Computed values

Crystal  Symmetry  Method  Result
Mn2PdO6  C2/m  HSE06  calculated lowest direct bandgap 3.14 eV
CsNa2TlCl6  R3  r²SCAN+rVV10  calculated lowest direct bandgap 2.60 eV; calculated band gap in the presence of spin-orbit coupling 2.57 eV
C16H12N4S2  #2  r²SCAN+rVV10  calculated lowest direct bandgap 1.91 eV
CoP4O12  P-1  HSE06  calculated lowest direct bandgap 2.30 eV
NH4CH2NS2  Pca21  HSE06  calculated lowest direct bandgap 3.74 eV; calculated band gap in the presence of spin-orbit coupling 3.70 eV
TlAs4O6Br  P6/mmm  HSE06  calculated lowest direct bandgap 4.69 eV; calculated band gap in the presence of spin-orbit coupling 4.33 eV; calculated smallest direct gap including spin–orbit coupling (SOC) 4.64 eV
Ra2P2S6  #14  HSE06  calculated lowest direct bandgap 4.34 eV; calculated band gap in the presence of spin-orbit coupling 4.17 eV; calculated smallest direct gap including spin–orbit coupling (SOC) 4.33 eV
Ca2BN2Br  #166  HSE06  calculated lowest direct bandgap 4.50 eV; calculated band gap in the presence of spin-orbit coupling 4.17 eV
K4AtO5  #79  HSE06  calculated lowest direct bandgap 1.78 eV; calculated band gap in the presence of spin-orbit coupling 1.66 eV
CuZnFe4O8  R3m  HSE06  calculated lowest direct bandgap 2.06 eV
Ba2AuP  #225  HSE06  calculated lowest direct bandgap 1.30 eV; calculated band gap in the presence of spin-orbit coupling 0.97 eV; calculated smallest direct gap including spin–orbit coupling (SOC) 1.24 eV
La3NiGeS7  P1  HSE06  calculated lowest direct bandgap 2.28 eV